When MnFe5PtPd (Amm2) is calculated with DFT (r2SCAN), the mean density of states in a window of roughly ±0.4 eV centred on E_F is 0.621 states/eV per atom, the spin polarization near E_F is -54.77 % and the largest single-site spin moment (m_max) is 3.824 μB. When the (010) surface of GaAlN2 (Pna21) (9.4 Å film) is calculated with hybrid DFT (HSE06), the calculated E_g is 3.70 eV. We ran r²SCAN+SOC on a (001)-oriented surface of ZrS2 (Fd-3m) (10.3 Å thick layer) and found that its calculated direct gap E_g,dir is 0.997 eV. We ran DFT-LDA on a (101)-oriented surface of BaZnTiSe4 (P4/nbm) (9.6 Å thick layer) (remark: doubtful: it includes the strain energy of another functional's geometry) and found that its E_surf is 0.56 J m-2. We ran hybrid DFT (HSE06) on SrAu2Ga (P63/mmc) and found that its mean density of states in a window of roughly ±0.2 eV centred on E_F is 0.384 states/eV per atom. We ran DFT (PBEsol) on ZrRhCuSi2 (F222) and found that its mean density of states in a window of roughly ±0.4 eV centred on E_F is 0.480 states/eV per atom. When ordered ZrSe1.5Te0.5 (C2/m) is calculated with HSE06+D3, the atomic volume is 27.5 Å3/atom. When the (100) surface of Ge5Si (P21/m) (13.8 Å film, hydrogen-capped) is calculated with MS1, the ionization potential (IP) is 4.69 eV. When a neutral W vacancy in TaWSi (Pnma) (24-atom cell) is calculated with r²SCAN+SOC, the mean density of states in a window of roughly ±0.4 eV centred on E_F is 0.459 states/eV per atom. When Sr4MoAlO8 (Cmmm) is calculated with WC, the mean density of states in a window of roughly ±0.4 eV centred on E_F is 0.305 states/eV per atom and the spin polarization near E_F is 64.97 %. When the (11-20) surface of CaIrGaAl (R3m) (8.5 Å film) is calculated with r²SCAN+SOC, the mean density of states in a window of roughly ±0.2 eV centred on E_F is 0.648 states/eV per atom. When RbCdInIBr5 (P1) is calculated with MACE-MPA-0+D3(BJ) (machine-learned potential), the Debye temperature derived from elastic moduli is 104.7 K. When a neutral silver vacancy (VAg) (next to 9 Ag and 5 Ti) in Ti3Ag4 (I4/mmm) (35-atom supercell, Ag-rich conditions) is calculated with PET-OMat-S (machine-learned potential), the energy of formation is 1.10 eV. When Cs2TlRuF6 (Fm-3m) is calculated with PET-OMat-S (machine-learned potential), the atomic volume is 20.9 Å3/atom. When a neutral Al-on-Ni antisite (site 2 of 3) in Sr2Ni4AlGe3 (P-4m2) (30-atom cell, from the pure elements) is calculated with DFT (r2SCAN), the energy of formation is -0.06 eV. We ran DFT (r2SCAN) on Pt substituting for Rh in RhNiCu2 (I-4m2) (1 in 8) and found that its a-axis length is 3.669 Å, its unit-cell edge length c is 7.123 Å, its doped-site bond distance d_avg, averaged over the 12 nearest neighbours is 2.584 Å and its relative change in volume per atom is 0.438 %. We ran TASK on a substitutional antimony impurity at the selenium site (SbSe) (site 4 of 6) in ordered Hf0.75Ti0.25S0.5Se1.5 (P3m1) (1 out of 18) and found that its calculated energy of the lowest unoccupied state relative to the highest occupied state is 0.000 eV. We ran rMS-RPBEl on A15 Cr3Si and found that its mean density of states in a window of roughly ±0.4 eV centred on E_F is 0.664 states/eV per atom. When Li substituting for Si in CdI2-type SiS2 (P-3m1) (1 in 9) is calculated with PET-MAD-S 1.6+D3(BJ) (machine-learned potential), the substitutional energy is 2.57 eV. When Cd5SSe4 (Cm) is calculated with DFT (PBEsol), the hole effective mass m_h* harmonically averaged over directions is 0.158 mₑ. We ran SCAN+rVV10 on a substitutional gallium impurity at the tin site (GaSn) in AgBiSnS4 (Imma) (1 out of 4) (remark: doubtful: it includes the strain energy of another functional's geometry) and found that its substitutional energy is 0.23 eV. When a 2D sheet of ordered HfPtS1.5Se2.5 (Cm) (number of layers: 1) is calculated with sX-LDA, the calculated E_g is 0.92 eV. We ran HISS on a (11-20)-oriented surface of SrAg2Te2 (P-3m1) (6.9 Å thick layer) and found that its calculated direct gap E_g,dir is 2.244 eV. We ran r²SCAN+SOC on a (10-11)-oriented surface of ZrTa2Ir2Ga2 (R-3m) (11.1 Å thick layer) (remark: doubtful: it includes the strain energy of another functional's geometry) and found that its E_surf is 2.37 J m-2.